Calculated properties

PBEsol predicts that a neutral F vacancy in Na3MoO3F3 (R3) (30-atom cell) has a net spin magnetization integrated over the cell of 1 Bohr magnetons.